DFT results

Crystal	Case	Functional	Remark	Transition level below conduction band (+1/0) [eV]	Transition level below conduction band (0/-1) [eV]	Transition level above valence band (+1/0) [eV]	Transition level above valence band (0/-1) [eV]
N on O's site in amorphous InGaZnO4 of low density (5.53 g/cm³)	at an O site originally bonded to Zn at 1.82 Å, Ga at 1.90 Å, In at 2.21 Å, In at 2.49 Å	hybrid DFT (HSE06)	a learned potential made the glass; not checked against measurements, and a related check on crystals missed; a single hole may be bound too weakly; one site in one model	1.77	1.20	0.63	1.20